Computed values

HSE06 + one-dimensional multiphonon theory gives a defect pair of silicon-site magnesium and silicon on the carbon site in 4H-SiC (on the quasi-cubic site of C and the quasi-cubic site of Si, net spin 0 μB at charge 0 and 1 μB at charge -1) (remark: other routes probably dominate; such values missed their lab check badly, and real capture can be far faster) a direct nonradiative multiphonon hole capture cross section at T = 150 K, initial charge state -1 of 3.4e-21 cm², a direct nonradiative multiphonon hole capture cross section at T = 450 K, initial charge state -1 of 6.8e-21 cm², a direct multiphonon rate coefficient for hole capture at T = 300 K into the defect with initial charge q = -1 of 3.4e-14 cm³/s and an activation energy of the hole capture cross section near 300 K for charge state -1 of 0.02 eV.
HSE06 + one-dimensional multiphonon theory gives tin-site palladium in tetragonal rutile SnO2 (total spin moment of 1 μB in the +1 charge state and 0 μB in the 0 charge state) (remark: other routes probably dominate; depends on where the coupling is taken; such values missed their lab check badly, and real capture can be far faster) a direct nonradiative multiphonon hole capture cross section at T = 150 K, initial charge state 0 of 4.9e-19 cm², a direct nonradiative multiphonon hole capture cross section at T = 450 K, initial charge state 0 of 1.7e-18 cm², a direct multiphonon rate coefficient for hole capture at T = 300 K into the defect with initial charge q = 0 of 1e-11 cm³/s and an activation energy of the hole capture cross section near 300 K for charge state 0 of 0.03 eV.